crystal & system & method & remark & vertical charge transition level above the VBM of amorphous HfO₂ (charge +1 → 0) [eV] & relaxation energy after the vertical transition from charge +1 to 0 [eV] & vertical charge transition level above the VBM of amorphous HfO₂ (charge 0 → +1) [eV] & relaxation energy after the vertical transition from charge 0 to +1 [eV] & ΔQ (+1/0) [amu^½ Å] \\
\hline
an O vacancy near the interface of amorphous HfO2 on amorphous Al2O3 & 5.0 Å into the amorphous Al2O3 from interface 1, at a site bonded to 3 Al & HSE06 hybrid DFT & one site in one model; a metastable level; includes a wider rearrangement of the stack; not converged with the cell's size; an unsure charge correction; this method missed its lab check; includes rebonding & 5.36 & 2.12 & 0.75 & 2.49 & 27.6 \\